Simulation summary

Task: estimate the DD-PBE0 result for an interstitial O2 molecule in amorphous In-Ga-Zn oxide (In:Ga:Zn = 4:2:3) (at a site beside a void where it rests at charge 0 as a triplet O2 molecule, with O bonded to Zn at 2.32 Å, Zn at 2.37 Å, and O bonded to Zn at 2.23 Å) (remark: a learned potential made the glass; not checked against measurements, and a related check on crystals missed; one site in one model; includes a lasting rearrangement of the glass).
Answer: (-/2-) thermodynamic transition level below the conduction band edge 0.61 eV

Q: What does DD-PBE0 give for H_i in a-In-Sn-Zn-O (In:Sn:Zn = 3:1:2) (structure 3, 145 atoms per cell) (remark: a learned potential made the glass; not checked against measurements)?
A: The conduction band minimum minus the (+1/-1) transition level from the lowest formation energy over sites in each charge state (only the hydride included for -1) is -0.96 eV and the EC − ε(+1/-1) with each charge state at its lowest-energy site is -0.48 eV.

Task: estimate the hybrid DFT (HSE06) result for interstitial ruthenium (Ru_i) in alpha-quartz GeO2 (remark: a lower state may be missing; less sure for a partly filled d or f shell; a charge may not be stable; the host's gap may be too narrow; this method missed its lab check).
Answer: (+/0) thermodynamic transition level below the conduction band edge 1.85 eV

Q: What does HISS give for H interstitial in amorphous In-Sn-O (In:Sn = 5:1) (sample-averaged) (remark: a learned potential made the glass; not checked against measurements; some of its traps are shallow in r2SCAN, and may ionise in a larger cell)?
A: The EC − ε(+1/-1) with each charge state at its lowest-energy site is -0.75 eV.